Calculated properties

Task: estimate the optB88-vdW result for a (010)-oriented HgBa$_{2}$AsSb surface (space group P2$_{1}$/m, No. 11) (9.4 Å thick layer).
Answer: conduction band minimum below the vacuum level 3.11 eV